DFT results

Se4TaV (P2/c) was studied in HISS, where its theoretical electronic band gap equals 0.00 eV.
In experiments on unstrained Mn3Ge (phase not stated), the band gap is 0 eV (a metal, no gap). Within PBEsol+DMFT, L12 Mn3Ge (Pm-3m) (+0.8% biaxial strain in the (111) plane) is found to have a theoretical electronic band gap of 0.00 eV.
BaFeLa2S5 (I4/mcm) (spins ferromagnetic) was studied in DFT-HSE06, where its theoretical electronic band gap equals 1.65 eV.
When O3Sb2 (phase not stated) is measured, the band gap is 4.2 eV. Within rev-vdW-DF2, O3Sb2 (P21/m) is found to have a theoretical electronic band gap of 2.79 eV.
As measured, NiTi (austenite, Pm-3m) at ambient pressure has a band gap of 0 eV (metallic, no gap). Within vdW-DF-cx, B2 NiTi (at 16 GPa) is found to have a theoretical electronic band gap of 0.00 eV.
AgLi2RbTe2 (P4mm) was studied in ωB97X, where its theoretical electronic band gap equals 4.52 eV.
O9Pb3SnTiZr (Cm) (-1.5% biaxial strain in the (010) plane) was studied in DFT-HSE06, where its theoretical electronic band gap equals 3.64 eV.
AgAlMg2S4 (Aem2) was studied in DFT-HSE06, where its theoretical electronic band gap equals 2.77 eV.
Within DFT-r2SCAN, Al7As7InP (Cm) (at 8 GPa) is found to have a theoretical electronic band gap of 1.50 eV.
Within HSE06+D3(BJ), C2N2O3 (Pnma) is found to have a theoretical electronic band gap of 5.00 eV.
AgNaS (Cmme) was studied in DFT-r2SCAN, where its theoretical electronic band gap equals 2.49 eV.
When S3Sc2 (Fddd) is measured, the band gap is 2.8 eV. S3Sc2 (R-3m) was studied in HSE06+D3, where its theoretical electronic band gap equals 2.68 eV.